{"compound": "gas-phase reaction Hf(iBu)(OMe)3 → HfH(OMe)3 + Me2C=CH2", "method": "PBE0-D3(BJ)", "magnitude of the transition state's imaginary frequency [cm-1]": 392, "C-H distance in the transition state (breaking bond) [Å]": 1.735, "Hf-C distance in the transition state (breaking bond) [Å]": 2.459, "Hf-H distance in the transition state (forming bond) [Å]": 1.900}
{"compound": "the reaction HCO* → CO* + H* on Co/Si-terminated CoSi2(110)", "method": "optB88-vdW//rev-vdW-DF2", "remark": "the same calculation in rev-vdW-DF2 missed its lab check; the saddle is mainly another motion than the bond's breaking", "activation barrier from the adsorbed reactant [eV]": 0.79}